With HSE06, we obtain for rhombohedral Ag2Be3O4 (space group R-3m) a theoretical energy gap of 2.72 eV.

Calculations on a (210)-oriented surface of orthorhombic CdZn2F6 (space group Pbcn) with r2SCAN yield a γ_surf of 0.64 J/m^2.